Simulation summary

Within phonons alone in r2SCAN, at 300 K, Nb6Mo5Ru (Immm) is found to have an electron mean free path λ at 300 K (r2SCAN, with any SOC correction) of 12.3 nm and a phonon-limited electrical resistivity at 300 K of 7.53 μΩ cm.

Within B3LYP, Cu2Se3 (Fdd2, orthorhombic) is found to have a magnetization M of 0.00 μ_B/atom.

Within HSE06, Ca3Ga2Sn2SiO12 (I41/acd) is found to have a calculated smallest valence-to-conduction band separation at the same k-point of 4.87 eV, a ρ_calc of 4.90 g/cc and a decomposition energy (negative if stable) of -34 meV atom⁻¹.

Within r2SCAN+rVV10, Cu4Si4Y3 (Immm, orthorhombic) is found to have a magnetization M of 0.00 μ_B/atom.